Calculated properties

Q: What does r2SCAN+rVV10 give for the band of the C-H stretch of CH3 bonded to N (one mode per cell) at the reacting site after the step B-O-H* + Hf(NMe2)4 → B-O-Hf(NMe2)3* + HNMe2 (earlier: BCl3 binds at O-H and loses Cl as HCl, then H2O replaces the grafted group's Cl with OH, releasing HCl (twice)) on α-cristobalite SiO2(101) with 4.9 single silanols per nm² (1.6 nm² cell) (remark: the product may have lower forms)?
A: The mean bond distance of the stretching bonds is 1.099 Å and the longitudinal Cartesian force constant between the bonded atoms is 28.1 eV/Å².